According to DFT (r2SCAN), Mg2CdS3 [#36] has a hydrostatic charge constant (dh) of 0.3 pC/N, a minimum principal converse piezoelectric coefficient d with the field along the polar axis of -5.1 pC/N, a largest shear piezoelectric strain constant of 14.56 pC/N and a max. thickness-shear k² of 7.1 %.
According to DFT (r2SCAN), Li2ZnGeO4 [#7] has a hydrostatic charge constant (dh) of 0.5 pC/N, a largest shear piezoelectric strain constant of 11.9 pC/N and a max. thickness-shear k² of 10.3 %.
At the DFT (r2SCAN) level, chalcopyrite BeSnAs2 [#122] shows a hydrostatic charge constant (dh) of 0.0 pC/N, a largest shear piezoelectric strain constant of 1.3 pC/N and a max. thickness-shear k² of 0.1 %.
At the DFT (r2SCAN) level, beta-Li3PO4 [#31] shows a hydrostatic charge constant (dh) of 0.2 pC/N, a minimum principal converse piezoelectric coefficient d with the field along the polar axis of -3.34 pC/N, a largest shear piezoelectric strain constant of 8.2 pC/N and a max. thickness-shear k² of 6.7 %.
At the r2SCAN+rVV10 level, Rb2S3 [#36] shows a hydrostatic charge constant (dh) of 0.8 pC/N, a minimum principal converse piezoelectric coefficient d with the field along the polar axis of -4.74 pC/N, a largest shear piezoelectric strain constant of 13.7 pC/N and a max. thickness-shear k² of 1.2 %.
At the r2SCAN+rVV10 level, SiTe [#36] shows a hydrostatic charge constant (dh) of 9.1 pC/N, a minimum principal converse piezoelectric coefficient d with the field along the polar axis of -2.0 pC/N, a largest shear piezoelectric strain constant of 21.8 pC/N and a max. thickness-shear k² of 3.5 %.
According to r2SCAN+rVV10, MgCd2Te3 [#9] has a hydrostatic charge constant (dh) of 0.0 pC/N, a largest shear piezoelectric strain constant of 6.1 pC/N and a max. thickness-shear k² of 0.86 %.
At the DFT (r2SCAN) level, Y3TaO7 [#20] shows a hydrostatic charge constant (dh) of 0.0 pC/N, a largest shear piezoelectric strain constant of 3.5 pC/N and a max. thickness-shear k² of 0.2 %.
At the DFT (r2SCAN) level, B3 MgO shows a hydrostatic charge constant (dh) of 0.0 pC/N, a largest shear piezoelectric strain constant of 8.9 pC/N, a max. thickness-shear k² of 12.2 % and a sensor FOM (clamped thin film) of 15.6 GV/m.
At the DFT (r2SCAN) level, zinc-blende AlAs [F-43m] shows a hydrostatic charge constant (dh) of 0.0 pC/N, a largest shear piezoelectric strain constant of 1.2 pC/N and a max. thickness-shear k² of 0.1 %.
According to r2SCAN+rVV10, ordered MgSe0.5S0.5 [#115] has a hydrostatic charge constant (dh) of 0.0 pC/N, a largest shear piezoelectric strain constant of 10.1 pC/N and a max. thickness-shear k² of 4.8 %.
At the r2SCAN+rVV10 level, Mg3CdS4 [Pmn21] shows a hydrostatic charge constant (dh) of 0.4 pC/N, a minimum principal converse piezoelectric coefficient d with the field along the polar axis of -5.7 pC/N, a largest shear piezoelectric strain constant of 16.1 pC/N and a max. thickness-shear k² of 8.73 %.
According to DFT (r2SCAN), ordered Ba0.25Sr0.75ZrO3 [#6] has a hydrostatic charge constant (dh) of 0.4 pC/N, a largest shear piezoelectric strain constant of 3.9 pC/N and a max. thickness-shear k² of 0.3 %.
According to r2SCAN+rVV10, BaZnO2 [P3121] has a hydrostatic charge constant (dh) of 0.0 pC/N, a largest shear piezoelectric strain constant of 23.6 pC/N and a max. thickness-shear k² of 13.7 %.
At the DFT (r2SCAN) level, AgAlGeO4 [R3c] shows a hydrostatic charge constant (dh) of 1.2 pC/N, a minimum principal converse piezoelectric coefficient d with the field along the polar axis of -2.32 pC/N, a largest shear piezoelectric strain constant of 9.1 pC/N and a max. thickness-shear k² of 5.4 %.
At the DFT (r2SCAN) level, wurtz-stannite AgCd2GaS4 shows a hydrostatic charge constant (dh) of 0.9 pC/N, a minimum principal converse piezoelectric coefficient d with the field along the polar axis of -4.6 pC/N, a largest shear piezoelectric strain constant of 12.2 pC/N and a max. thickness-shear k² of 4.1 %.